Compound; Symmetry; Method; Plasma frequency [eV]; Rms Fermi velocity [×10⁵ m/s]; Resistivity times mean free path [×10⁻¹⁶ Ω m²]; Lowest plasma frequency [eV]; Highest plasma frequency [eV]; Resistivity times mean free path along best axis [×10⁻¹⁶ Ω m²]
Ge4PrRh6; P-6m2, No. 187; DFT-r2SCAN; 3.14; 4.11; 22.6; 2.89; 3.59; 18.2
Rh3Pd2B2; C2/m; DFT-r2SCAN; 3.86; 2.99; 11.5; 3.10; 4.66; 8.28
NiPt6Zr; C2/m, No. 12; DFT-r2SCAN; 3.23; 2.70; 14.7; 2.97; 3.40; 13.3
GeLaMg2N; Cmcm, No. 63; DFT-r2SCAN; 1.49; 4.26; 99.4; 0.41; 2.06; 55.6
Bi2PdPt; P-3m1, No. 164; DFT-r2SCAN; 6.87; 9.14; 10.2; 6.04; 7.26; 9.06
As3Ir4La2Sc; P-4m2, No. 115; DFT-r2SCAN; 2.22; 2.75; 30.9; 1.91; 2.36; 28.1
HfNi3; R-3m; DFT-r2SCAN; 2.24; 3.01; 41.1; 2.07; 2.54; 26.1
GaMn2Pd8; Immm, No. 71; DFT-r2SCAN; 3.85; 4.46; 16.0; 3.56; 4.10; 15.0